| Formula | Case | Functional | Remark | Result |
|---|---|---|---|---|
| elementary step IrF6* → IrF5* + F* on CH3-covered Ir(211) with 6.4 preadsorbed CH3 per nm² | 1.09 nm² of surface per periodic cell | optB88-vdW//rev-vdW-DF2 | the same calculation in rev-vdW-DF2 missed its lab check on clean surfaces' barriers | energy barrier for the surface reaction from the adsorbed initial state 0.34 eV; TS energy vs. gas-phase reactant -2.38 eV |
| SiH* → H* + Si* on Rh(100) | - | RPBE//rev-vdW-DF2 | the saddle is mainly another motion than the bond's breaking | energy barrier for the surface reaction from the adsorbed initial state 0.60 eV |
| reaction Ru(EtCp)2* → Ru(cyclo[C(CH2CH3)CCHCHCH])(EtCp)* + H* on Ru(10-15) precovered with 5.9 O per nm² | 1.69 nm² of surface per periodic cell | r2SCAN+rVV10//rev-vdW-DF2 | the same calculation in rev-vdW-DF2 missed its lab check on clean surfaces' barriers; the layer rearranges into a higher form than its reference, and a lower one may exist; an adsorbate's ring lies on the surface, and has nearly left its metal; an adsorbed state may be short-lived; the search may have missed a lower arrangement of the layer | energy barrier for the surface reaction from the adsorbed initial state 0.83 eV |
| AlBr2I* → AlBr2* + I* step on Al-terminated D0₂₃-ZrAl3(110) | - | r2SCAN+rVV10//rev-vdW-DF2 | the same calculation in rev-vdW-DF2 missed its lab check; the saddle is mainly another motion than the bond's breaking | energy barrier for the surface reaction from the adsorbed initial state 0.06 eV; TS energy vs. gas-phase reactant -2.52 eV |
| the reaction CH3F* → CH3* + F* on Al-terminated NiAl(100) | - | rev-vdW-DF2 | this method missed its lab check; a structure isn't fully relaxed; the program warned about an electronic state | energy barrier for the surface reaction from the adsorbed initial state 0.26 eV; TS energy vs. gas-phase reactant -0.14 eV |
| HCOOH* → COOH* + H* on Mo(110), 1.1 C6H5CH3 per nm² precoverage | 1.75 nm² of surface per periodic cell | rev-vdW-DF2 | this method missed its lab check on clean surfaces' barriers; the barrier may be too high, as the path starts above the reactants' lowest state | energy barrier for the surface reaction from the adsorbed initial state 0.36 eV; reverse activation barrier from the separately adsorbed products 0.85 eV |
| fragmentation of adsorbed Ti(CH3)Cl3 into adsorbed Ti(CH3)Cl2 and one chlorine adatom on the Si-terminated (111) face of C54 TiSi2 precovered with hydrogen at an areal density of 17.6 atoms/nm² | 1.36 nm² of surface per periodic cell | r2SCAN+rVV10//rev-vdW-DF2 | the same calculation in rev-vdW-DF2 missed its lab check on clean surfaces' barriers; the surface itself rearranges; the layer rearranges into a higher form than its reference, and a lower one may exist; it may split as it lands; the layer has a lower arrangement that the search missed; the barrier may be far too high, as the path may not begin at the reactant's lowest pose; the saddle has no imaginary mode on a rigid slab; the search may have missed a lower arrangement of the layer; may include a further rebuilding of the surface | energy barrier for the surface reaction from the adsorbed initial state 1.17 eV |
| the reaction Al(N(CH3)2)(acac)* → Al(acac)* + N(CH3)2* on Al/Cu-terminated η2-CuAl(001) (axes b < c < a) | acac: acetylacetonate | rev-vdW-DF2 | this method missed its lab check; the saddle has no imaginary mode on a rigid slab | energy barrier for the surface reaction from the adsorbed initial state 1.13 eV |
| HN(CH3)2* → CH3NHCH2* + H* on Co/Si-terminated CoSi2(110) | - | optB88-vdW//rev-vdW-DF2 | the same calculation in rev-vdW-DF2 missed its lab check | energy barrier for the surface reaction from the adsorbed initial state 1.09 eV; TS energy vs. gas-phase reactant -0.22 eV |